Computed values

Formula & System & Theory & Remark & Mean Co-Si bond length between added atoms and the substrate [Å] & Mean Si-C bond length between added atoms and the substrate [Å] & Mean Si-Si bond length between added atoms and the substrate [Å] \\
\hline
Si-terminated fluorite CoSi2(111) under a thin melt-quenched SiC layer & layer of 44 atoms per nm², mean of 2 samples, cut with its top layer 0.77 Å above the next (Co) layer, 147 Å² surface cell & r²SCAN & a learned potential made the layer & 2.37 & 1.98 & 2.50 \\